Calculated properties

Calculations on a neutral vacant phosphorus site (next to 1 P and 4 Re) in Re$_3$P$_4$ (P-1, #2) (Re-rich environment, 35 atoms per supercell) with HSE (remark: doubtful: it includes the strain energy of another functional's geometry) yield an E$_f$ of 2.9 eV.
Calculations on a neutral vacant manganese site (8-fold site) in Ti$_2$WMn$_3$ (P4/mmm, #123) (24-atom cell, μ$_i$ = μ$_i$(pure element)) with SOGGA (remark: doubtful: it includes the strain energy of another functional's geometry) yield an E$_f$ of 2.6 eV.
Calculations on a neutral Li interstitial in Al4N2PAs (P3m1) (32-atom cell, from the pure elements) with PET-MAD-S 1.6 (machine-learned potential) yield an E$_f$ of 0.1 eV.
With HSE, we obtain for neutral indium on the gallium site (site 5 of 6) in InGa$_6$Sb$_7$ (Cm, #8) (42-atom cell, μ$_i$ = μ$_i$(pure element)) (remark: doubtful: it includes the strain energy of another functional's geometry) an E$_f$ of 0.1 eV.
With r²SCAN+SOC, we obtain for a neutral vacant hafnium site in Ti$_2$Hf$_2$MoC$_5$ (R-3m, #166) (40-atom cell, μ$_i$ = μ$_i$(pure element)) (remark: doubtful: it includes the strain energy of another functional's geometry) an E$_f$ of 7.5 eV.
With PET-OMAD-S (machine-learned potential), we obtain for a neutral Nb-on-Rh antisite in NbRhCu4 (F-43m) (24-atom cell, from the pure elements) an E$_f$ of 1.5 eV.
With PET-OMat-S (machine-learned potential), we obtain for a neutral vacant silicon site (site 1 of 7) in TaTi$_7$Si$_7$Ge (Pm, #6) (32-atom cell, μ$_i$ = μ$_i$(pure element)) an E$_f$ of 2.0 eV.
Calculations on a neutral vacant germanium site (site 1 of 3) in YNi$_6$Ge$_6$ (P-31m, #162) (39-atom cell, μ$_i$ = μ$_i$(pure element)) with GGA-PBEsol yield an E$_f$ of 1.6 eV.
With MACE-MPA-0 (machine-learned potential), we obtain for neutral sulfur on the platinum site (next to 5 Se and 1 Te) in Pt$_4$SSe$_4$Te$_3$ (Cm, #8) (24-atom cell, μ$_i$ = μ$_i$(pure element)) (remark: doubtful: it includes the strain energy of another functional's geometry) an E$_f$ of 2.0 eV.
Calculations on a neutral vacant carbon site (site 2 of 6) in Ta$_3$NbTi$_2$C$_6$ (P3m1, #156) (48-atom cell, μ$_i$ = μ$_i$(pure element)) with GGA-PBEsol yield an E$_f$ of 0.6 eV.
With r²SCAN, we obtain for a neutral Pd-on-Si antisite (next to 4 Co, 4 Pd and 1 Pt) in Co2PtPdSi2 (P4mm) (24-atom cell, from the pure elements) (remark: doubtful: it includes the strain energy of another functional's geometry) an E$_f$ of 2.4 eV.
With MACE-MPA-0 (machine-learned potential), we obtain for a neutral vacant palladium site (site 2 of 3) in CaPd$_6$Cu$_6$ (C2/m, #12) (26-atom cell, μ$_i$ = μ$_i$(pure element)) an E$_f$ of 1.4 eV.
Calculations on neutral aluminum on the yttrium site in YSc$_2$Al$_3$N$_6$ (P-3m1, #164) (48-atom cell, μ$_i$ = μ$_i$(pure element)) with BLYP (remark: doubtful: it includes the strain energy of another functional's geometry) yield an E$_f$ of 0.4 eV.
With DFT-LDA, we obtain for neutral phosphorus on the palladium site in Rb$_2$PdP$_2$ (Cmcm, #63) (30-atom cell, μ$_i$ = μ$_i$(pure element)) (remark: doubtful: it includes the strain energy of another functional's geometry) an E$_f$ of 1.8 eV.
With r²SCAN+rVV10, we obtain for a neutral vacant boron site in ScIrCoB$_2$ (I-4m2, #119) (25-atom cell, μ$_i$ = μ$_i$(pure element)) an E$_f$ of 2.6 eV.
Calculations on a neutral vacant oxygen site (site 3 of 3) in Y$_2$ZrO$_5$ (C2/c, #15) (32-atom cell, μ$_i$ = μ$_i$(pure element)) with GGA-PBEsol yield an E$_f$ of 6.8 eV.
Calculations on a neutral Sc-on-Y antisite (site 2 of 4) in Y4ScSe7 (Cm) (36-atom cell, from the pure elements) with vdW-DF2 (remark: doubtful: it includes the strain energy of another functional's geometry) yield an E$_f$ of 0.2 eV.
With HSE, we obtain for neutral copper on the palladium site in V$_3$PdCu (I4mm, #107) (25-atom cell, μ$_i$ = μ$_i$(pure element)) (remark: doubtful: it includes the strain energy of another functional's geometry) an E$_f$ of 0.9 eV.
With r²SCAN, we obtain for a neutral vacant oxygen site (next to 2 Hf and 1 Ti) in HfTi$_2$SiO$_8$ (P2/m, #10) (48-atom cell, μ$_i$ = μ$_i$(pure element)) (remark: doubtful) an E$_f$ of 6.2 eV.
With r²SCAN, we obtain for neutral interstitial carbon in Y$_4$GeBiSe$_2$ (P2/m, #10) (32-atom cell, μ$_i$ = μ$_i$(pure element)) an E$_f$ of 2.3 eV.
Calculations on a neutral vacant mercury site (site 2 of 6) in CdHg$_6$Te$_7$ (P1, #1) (28-atom cell, μ$_i$ = μ$_i$(pure element)) with AM05 (remark: doubtful: it includes the strain energy of another functional's geometry) yield an E$_f$ of 1.6 eV.
Calculations on a neutral vacant sodium site (13-fold site) in Na$_5$GaGe$_2$ (P2$_1$/m, #11) (32-atom cell, μ$_i$ = μ$_i$(pure element)) with SevenNet-0+D3(BJ) (machine-learned potential) yield an E$_f$ of 1.0 eV.
Calculations on a neutral Co vacancy in Nb2RhCo2 (P4/mbm) (30-atom cell, from the pure elements) with TM (remark: doubtful: it includes the strain energy of another functional's geometry) yield an E$_f$ of 0.9 eV.
Calculations on a neutral vacant arsenic site (site 1 of 3) in La$_2$AgCu$_3$As$_4$ (P-4m2, #115) (30-atom cell, μ$_i$ = μ$_i$(pure element)) with r²SCAN+D3(BJ)-ATM (remark: doubtful: it includes the strain energy of another functional's geometry) yield an E$_f$ of 0.7 eV.